First-principles data

Task: estimate the r2SCAN with semicore states result for an O atom (bonded to 1 In, 1 Ga and 1 Zn at 1.84 to 2.10 Å) in InGaZnO4 quenched into the amorphous state at 270 K ps⁻¹ (no defects, quench #3) (remark: such values missed their lab check; a learned potential made the glass; the sign means little, as η is near 1).
Answer: NQCC C_Q for ¹⁷O -4.11 MHz